First-principles data

B3LYP run on titanium dioxide (TiO2) (P-3m1) finished: computed band gap = 4.54 eV [lab value: TiO2 (phase not stated): band gap 3.2 eV (bulk)]
HSE06 run on Sb2TeSe2 (R3m) finished: computed band gap = 0.78 eV